Within SOGGA, an As substitutional on Se in Ag3 Rb1 Se2 in P-3m1 (1 of 12 replaced) (remark: doubtful: the moment doesn't fit the electron count, so bands are partly filled on this k-mesh) is found to have a total magnetic moment per cell of 0.576 μ_B and a largest local spin magnetic moment μ_spin of 0.112 μ_B.
Within r2SCAN meta-GGA, a Zr substitutional on vanadium (site 1 of 2) in Nb2 O11 Sr1 V2 in Cm (1 of 4 replaced) is found to have a total magnetic moment per cell of 1 μ_B and a largest local spin magnetic moment μ_spin of 0.414 μ_B.
Within PBEsol+SOC, a Cu substitutional on Mg in Mg1 N2 Zr1 in Pnma (1 of 8 replaced) is found to have a total magnetic moment per cell of 0.998 μ_B, a largest local spin magnetic moment μ_spin of 0.389 μ_B and a max. abs. orbital moment on a single atom of 0.005 μ_B.
I substituting for Se (site 1 of 2) in Mo2S3Se in R3m (1 in 6) was studied in rVV10 (remark: doubtful: it relaxed to a cell whose proportions differ from the given one's by over 8%), where its total magnetic moment per cell equals 0.625 μ_B and its largest local spin magnetic moment μ_spin equals 0.104 μ_B.
A neutral P vacancy (site 2 of 6) in In4GaAlP6 in P3m1 (48-atom cell) was studied in DD-RSH-CAM (remark: doubtful), where its total magnetic moment per cell equals 0.500 μ_B and its largest local spin magnetic moment μ_spin equals 0.058 μ_B.
Within vdW-DF-C09, Ag4 As4 K5 Na2 Sr1 in P1 (two solute atoms near each other) (remark: doubtful) is found to have a total magnetic moment per cell of 0.000 μ_B.
An Al substitutional on Cu in β-CuCNS in P6₃mc (1 of 18 replaced) was studied in GAM, where its total magnetic moment per cell equals 2 μ_B and its largest local spin magnetic moment μ_spin equals 0.142 μ_B.
A neutral O vacancy in anatase TiO2 in I41/amd (30-atom cell) was studied in r2SCAN meta-GGA, where its total magnetic moment per cell equals 0.046 μ_B and its largest local spin magnetic moment μ_spin equals 0.009 μ_B.